## K7NaPb4Cl16 in Cm, #8
r2SCAN+rVV10 results
G: 8 GPa
Young's modulus: 22 GPa

## (331) PaTiTc2 surface in Fm-3m, #225
r²SCAN results
work function: 3.65 eV

## Ca3SnSe4 in Pmmm
r2SCAN+rVV10 results
G: 34 GPa
Young's modulus: 83 GPa

## (111) Zr2Ge surface in I4/mcm, #140
r²SCAN results
surface energy σ: 2.03 J/m2

## Al2BiP in I-42d, #122
an optimally tuned hybrid (PBE-based, with a spin-orbit correction) results
min. direct gap minus Eg (optimally tuned hybrid DFT): 0.00 eV

## YNi2As2 in P4/nmm, #129
r²SCAN results
density ρ: 7.46 g/cc
E_compound − E_competing phases: 47 meV per atom
E_coh per atom: 4.67 eV/atom
DOS(EF): 0.34 per eV per atom

## YS2 in C2/m
r²SCAN results
ΔHf: -2.01 eV/atom

## (001) tetragonal spinel zinc germanate surface, against: GaN
HSE06, as a correction to r2SCAN results
ionization potential from the HSE06 hybrid functional: 7.28 eV
electron affinity χ calculated with HSE06: 3.55 eV